Calculated properties

r2SCAN+rVV10 predicts that a free-standing (001) film of 4 cation layers cut from antipolar orthorhombic (Pbca) ZrO2 (indexed on a 10.1 × 5.3 × 5.1 Å cell, bare) (remark: not checked against measurements; it may have no barrier to the lower form; only metastable) has an E_surf (mean of both faces) of 2.0 J/m², an E_rel (reference: bulk monoclinic P21/c) of 848.0 meV per cation, an excess energy over the most stable geometry identified for the same slab of 74 meV per cation and a magnitude of the vacuum potential step across the slab of 0.00 eV.
r2SCAN on r2SCAN+rVV10 geometries predicts that a vacuum-separated HfO₂ (112) slab containing 3 cation planes and constructed from the tetragonal structure (space group P42/nmc) (indexed with a = 3.6 Å, b = 3.6 Å, c = 5.2 Å, no adsorbates, symmetry imposed) (remark: not checked against measurements; keeps its phase only while its symmetry is held) has an E_surf (mean of both faces) of 2.0 J/m², an E_rel (reference: bulk monoclinic P21/c) of 1644.6 meV per cation and a magnitude of the vacuum potential step across the slab of 0.00 eV.
LDA on r2SCAN+rVV10 geometries predicts that a free-standing (001) film of 12 cation layers cut from polar orthorhombic (Pca21) Hf0.5Zr0.5O2 (polar axis c, Hf and Zr in alternate planes, with 1 × (F⁻ added on the positive face and O replaced by F on the negative face) per 26 Å² cell) (remark: not checked against measurements) has an E_surf (mean of both faces, relative to the crystal and free HF and H2O at 0 K) of 1.2 J/m², an E_rel w.r.t. bulk monoclinic P21/c, HF(g) and H₂O(g) at 0 K of 205.7 meV per cation, a polymorph energy of the bulk from which the slab was cut, measured from the monoclinic (P21/c) bulk of 43.9 meV per cation and an electron potential energy in vacuum outside the positive polar surface minus that outside the negative one of -0.53 eV.